DFT (PBEsol) predicts that sodium hydrogen sulfide (NaHS) (I4/m, no. 87) (biaxially strained by +2.4% in the (001) plane, cell otherwise fixed) has a strain-induced change in total energy of 2.924 meV/atom and an average in-plane stress (tensile positive) of 1.083 GPa.
PET-OMAD-S (machine-learned potential) gives MgZr2Rh (P4mm, no. 99) ([110] axis strained uniaxially by +1%) a strain-induced change in total energy of 0.915 meV/atom and a uniaxial stress (tension positive) of 1.357 GPa.
r2SCAN meta-GGA predicts that Ga3Al2P2Sb3 (R3m) (+6.75% shear strain between [11-20] and [1-100]) has a strain-induced change in total energy of 15.72 meV/atom and a shear stress τ of 2.892 GPa.
PET-OMat-S (machine-learned potential) gives CuGaC4N4 (P-43m) (+1.5% uniaxial strain along [111], other dimensions held) a strain-induced change in total energy of 0.912 meV/atom and a uniaxial stress (tension positive) of 1.000 GPa.
GFN1-xTB (tight binding) gives zinc-blende aluminum arsenide (under biaxial strain of +0.75% in the (110) plane) a strain-induced change in total energy of 0.897 meV/atom and an average in-plane stress (tensile positive) of 0.891 GPa.
r2SCAN meta-GGA predicts that niobium arsenide (NbAs) (I4_1md, no. 109) (under biaxial strain of -1% in the (110) plane) has a strain-induced change in total energy of 4.507 meV/atom and an average in-plane stress (tensile positive) of -4.185 GPa.
PBEsol+D3(BJ) gives B1 cadmium sulphide ([001] axis strained uniaxially by +3%) a strain-induced change in total energy of 6.214 meV/atom and a uniaxial stress (tension positive) of 3.496 GPa.
DFT (PBEsol) predicts that Cd5SSeTe3 (R3m) (-0.8% uniaxial strain along [0001]) has a strain-induced change in total energy of 0.342 meV/atom and a uniaxial stress (tension positive) of -0.441 GPa.